Computed values

orthorhombic PtNiGeSi (Pmn21, no. 31) / DFT-PBEsol / lattice parameter a: 3.528 Å / lattice parameter b: 5.449 Å / c: 5.876 Å / volumetric mass density: 10.42 g/cm^3 / average nearest-neighbor distance: 2.367 Å / minimum first-shell coordination distance d_min of Ni: 2.405 Å